Relaxed structures from a DFT study of these cases:
- a bilayer of α-In2Se3-type Ga2Te3 (fourfold side down) on α-In2Se3-type Ga2Te3 (fourfold side up) in AcBbA BcCaB stacking; sites lettered from the bottom, anions in capitals
- a bilayer of α-In2Se3-type Ga2Te3 (fourfold side down) on α-In2Se3-type Ga2Te3 (fourfold side up) midway between AcBbA BcCaB and AcBbA CaAbC stacking; sites lettered from the bottom, anions in capitals
- a bilayer of α-In2Se3-type Ga2Te3 (fourfold side down) on α-In2Se3-type Ga2Te3 (fourfold side up) in AcBbA AbBcA stacking; sites lettered from the bottom, anions in capitals
- a bilayer of α-In2Se3-type Ga2Te3 (fourfold side down) on α-In2Se3-type Ga2Te3 (fourfold side up) sliding from AcBbA BcCaB to AcBbA CaAbC stacking; sites lettered from the bottom, anions in capitals

They can include metastable forms, forms that only their symmetry keeps from distorting, and reference structures, such as a clean host or a free molecule. Many lattices were held, and may come from another functional.

A free-standing sheet (4 Ga and 6 Te atoms), relaxed in r2SCAN+rVV10:
10
Lattice="3.5448 -2.0466 0 3.5448 2.0466 0 0 0 31" pbc="T T F"
Te 0 0 6.45
Ga 4.726 0 7.831
Te 2.363 0 9.548
Ga 2.363 0 12.095
Te 0 0 13.339
Te 0 0 17.661
Ga 2.363 0 18.905
Te 2.363 0 21.452
Ga 4.726 0 23.169
Te 0 0 24.55

A free-standing sheet (4 Ga and 6 Te atoms), relaxed in r2SCAN+rVV10 with the layers' lateral shift held:
10
Lattice="3.5448 -2.0466 0 3.5448 2.0466 0 0 0 31" pbc="T T F"
Te 0.152 0 6.829
Ga 4.889 0 8.206
Te 2.367 0 9.94
Ga 2.205 0 12.478
Te 6.93 0 13.723
Te 2.291 0 17.233
Ga 4.702 0 18.485
Te 3.597 0 20.764
Ga 4.77 0 23.038
Te 0.001 0 24.304

A free-standing sheet (4 Ga and 6 Te atoms), relaxed in r2SCAN+rVV10:
10
Lattice="3.5448 -2.0466 0 3.5448 2.0466 0 0 0 31" pbc="T T F"
Te 0 0 6.848
Ga 4.726 0 8.229
Te 2.363 0 9.946
Ga 2.363 0 12.492
Te 0 0 13.735
Te 2.363 0 17.265
Ga 4.726 0 18.508
Te 4.726 0 21.054
Ga 0 0 22.771
Te 2.363 0 24.152

A free-standing sheet (4 Ga and 6 Te atoms), relaxed in r2SCAN+rVV10 with the layers' lateral shift held:
10
Lattice="3.5448 -2.0466 0 3.5448 2.0466 0 0 0 31" pbc="T T F"
Te 5.89 0 6.659
Ga 3.572 0 7.924
Te 2.414 0 10.205
Ga 3.54 0 12.474
Te 1.126 0 13.729
Te 4.054 0 17.27
Ga 6.47 0 18.523
Te 5.369 0 20.804
Ga 6.549 0 23.074
Te 1.781 0 24.34

A free-standing sheet (4 Ga and 6 Te atoms), relaxed in r2SCAN+rVV10 with the layers' lateral shift held:
10
Lattice="3.5448 -2.0466 0 3.5448 2.0466 0 0 0 31" pbc="T T F"
Te 6.997 0 6.771
Ga 4.639 0 8.15
Te 2.366 0 9.873
Ga 2.452 0 12.418
Te 0.088 0 13.661
Te 3.632 0 17.339
Ga 5.997 0 18.582
Te 5.911 0 21.127
Ga 1.094 0 22.85
Te 3.453 0 24.229

A free-standing sheet (4 Ga and 6 Te atoms), relaxed in rev-vdW-DF2:
10
Lattice="3.5668 -2.0593 0 3.5668 2.0593 0 0 0 32" pbc="T T F"
Te 0 0 6.927
Ga 4.756 0 8.327
Te 2.378 0 10.047
Ga 2.378 0 12.623
Te 0 0 13.891
Te 0 0 18.109
Ga 2.378 0 19.377
Te 2.378 0 21.953
Ga 4.756 0 23.673
Te 0 0 25.073

A free-standing sheet (4 Ga and 6 Te atoms), relaxed in rev-vdW-DF2 with the layers' lateral shift held:
10
Lattice="3.5668 -2.0593 0 3.5668 2.0593 0 0 0 32" pbc="T T F"
Te 0.221 0 7.323
Ga 4.992 0 8.714
Te 2.376 0 10.477
Ga 2.151 0 13.037
Te 6.906 0 14.31
Te 2.354 0 17.665
Ga 4.794 0 18.943
Te 3.588 0 21.209
Ga 4.76 0 23.517
Te 7.094 0 24.804

A free-standing sheet (4 Ga and 6 Te atoms), relaxed in rev-vdW-DF2:
10
Lattice="3.5668 -2.0593 0 3.5668 2.0593 0 0 0 32" pbc="T T F"
Te 0 0 7.335
Ga 4.756 0 8.735
Te 2.378 0 10.456
Ga 2.378 0 13.032
Te 0 0 14.303
Te 2.378 0 17.699
Ga 4.756 0 18.966
Te 4.756 0 21.544
Ga 0 0 23.265
Te 2.378 0 24.666

A free-standing sheet (4 Ga and 6 Te atoms), relaxed in rev-vdW-DF2 with the layers' lateral shift held:
10
Lattice="3.5668 -2.0593 0 3.5668 2.0593 0 0 0 32" pbc="T T F"
Te 5.861 0 7.185
Ga 3.527 0 8.47
Te 2.396 0 10.797
Ga 3.655 0 13.035
Te 1.206 0 14.324
Te 4.129 0 17.676
Ga 6.578 0 18.958
Te 5.367 0 21.221
Ga 6.549 0 23.524
Te 1.75 0 24.811

A free-standing sheet (4 Ga and 6 Te atoms), relaxed in rev-vdW-DF2 with the layers' lateral shift held:
10
Lattice="3.5668 -2.0593 0 3.5668 2.0593 0 0 0 32" pbc="T T F"
Te 7.129 0 7.261
Ga 4.75 0 8.661
Te 2.372 0 10.381
Ga 2.388 0 12.957
Te 0.006 0 14.226
Te 3.573 0 17.774
Ga 5.955 0 19.043
Te 5.939 0 21.619
Ga 1.183 0 23.339
Te 3.562 0 24.739

A free-standing sheet (4 Ga and 6 Te atoms), relaxed in optB86b-vdW:
10
Lattice="3.5587 -2.0546 0 3.5587 2.0546 0 0 0 32" pbc="T T F"
Te 0 0 6.933
Ga 4.745 0 8.334
Te 2.372 0 10.051
Ga 2.372 0 12.624
Te 0 0 13.894
Te 0 0 18.106
Ga 2.372 0 19.376
Te 2.372 0 21.949
Ga 4.745 0 23.666
Te 0 0 25.067

A free-standing sheet (4 Ga and 6 Te atoms), relaxed in optB86b-vdW with the layers' lateral shift held:
10
Lattice="3.5587 -2.0546 0 3.5587 2.0546 0 0 0 32" pbc="T T F"
Te 0.209 0 7.337
Ga 4.968 0 8.73
Te 2.376 0 10.484
Ga 2.155 0 13.042
Te 6.899 0 14.316
Te 2.344 0 17.66
Ga 4.78 0 18.94
Te 3.571 0 21.202
Ga 4.757 0 23.499
Te 7.087 0 24.789

A free-standing sheet (4 Ga and 6 Te atoms), relaxed in optB86b-vdW:
10
Lattice="3.5587 -2.0546 0 3.5587 2.0546 0 0 0 32" pbc="T T F"
Te 0 0 7.343
Ga 4.745 0 8.743
Te 2.372 0 10.46
Ga 2.372 0 13.033
Te 0 0 14.305
Te 2.372 0 17.697
Ga 4.745 0 18.965
Te 4.745 0 21.539
Ga 0 0 23.257
Te 2.372 0 24.658

A free-standing sheet (4 Ga and 6 Te atoms), relaxed in optB86b-vdW with the layers' lateral shift held:
10
Lattice="3.5587 -2.0546 0 3.5587 2.0546 0 0 0 32" pbc="T T F"
Te 5.853 0 7.202
Ga 3.524 0 8.49
Te 2.381 0 10.808
Ga 3.648 0 13.038
Te 1.202 0 14.331
Te 4.111 0 17.669
Ga 6.553 0 18.953
Te 5.346 0 21.213
Ga 6.548 0 23.503
Te 1.76 0 24.793

A free-standing sheet (4 Ga and 6 Te atoms), relaxed in optB86b-vdW with the layers' lateral shift held:
10
Lattice="3.5587 -2.0546 0 3.5587 2.0546 0 0 0 32" pbc="T T F"
Te 7.112 0 7.267
Ga 4.739 0 8.667
Te 2.367 0 10.385
Ga 2.383 0 12.958
Te 0.007 0 14.228
Te 3.566 0 17.772
Ga 5.942 0 19.042
Te 5.925 0 21.615
Ga 1.18 0 23.333
Te 3.553 0 24.733

A free-standing sheet (4 Ga and 6 Te atoms), relaxed in LDA:
10
Lattice="3.4968 -2.0189 0 3.4968 2.0189 0 0 0 31" pbc="T T F"
Te 0 0 6.573
Ga 4.662 0 7.953
Te 2.331 0 9.635
Ga 2.331 0 12.17
Te 0 0 13.418
Te 0 0 17.582
Ga 2.331 0 18.83
Te 2.331 0 21.365
Ga 4.662 0 23.047
Te 0 0 24.427

A free-standing sheet (4 Ga and 6 Te atoms), relaxed in LDA with the layers' lateral shift held:
10
Lattice="3.4968 -2.0189 0 3.4968 2.0189 0 0 0 31" pbc="T T F"
Te 0.154 0 7.024
Ga 4.818 0 8.397
Te 2.326 0 10.101
Ga 2.18 0 12.628
Te 6.84 0 13.882
Te 2.308 0 17.1
Ga 4.699 0 18.36
Te 3.493 0 20.579
Ga 4.679 0 22.831
Te 6.968 0 24.098

A free-standing sheet (4 Ga and 6 Te atoms), relaxed in LDA:
10
Lattice="3.4968 -2.0189 0 3.4968 2.0189 0 0 0 31" pbc="T T F"
Te 0 0 7.021
Ga 4.662 0 8.401
Te 2.331 0 10.086
Ga 2.331 0 12.622
Te 0 0 13.874
Te 2.331 0 17.129
Ga 4.662 0 18.376
Te 4.662 0 20.914
Ga 0 0 22.598
Te 2.331 0 23.979

A free-standing sheet (4 Ga and 6 Te atoms), relaxed in LDA with the layers' lateral shift held:
10
Lattice="3.4968 -2.0189 0 3.4968 2.0189 0 0 0 31" pbc="T T F"
Te 5.759 0 6.904
Ga 3.468 0 8.169
Te 2.318 0 10.44
Ga 3.59 0 12.625
Te 1.184 0 13.899
Te 4.032 0 17.101
Ga 6.43 0 18.363
Te 5.231 0 20.587
Ga 6.453 0 22.822
Te 1.749 0 24.09

A free-standing sheet (4 Ga and 6 Te atoms), relaxed in LDA with the layers' lateral shift held:
10
Lattice="3.4968 -2.0189 0 3.4968 2.0189 0 0 0 31" pbc="T T F"
Te 5.784 0 6.875
Ga 3.494 0 8.14
Te 2.317 0 10.397
Ga 3.564 0 12.597
Te 1.159 0 13.866
Te 4.655 0 17.134
Ga 0.068 0 18.403
Te 5.814 0 20.603
Ga 6.991 0 22.86
Te 2.287 0 24.125

A free-standing sheet (4 Ga and 6 Te atoms), relaxed in r2SCAN+rVV10 with the layers' lateral shift held:
10
Lattice="3.5448 -2.0466 0 3.5448 2.0466 0 0 0 31" pbc="T T F"
Te 3.448 1.813 6.773
Ga 4.609 -0.256 8.146
Te 2.345 -0.021 9.905
Ga 2.482 0.255 12.43
Te 3.659 -1.792 13.672
Te 3.659 0.257 17.328
Ga 6.027 0.257 18.57
Te 5.89 0.532 21.095
Ga 4.609 -1.279 22.854
Te 3.448 0.745 24.227
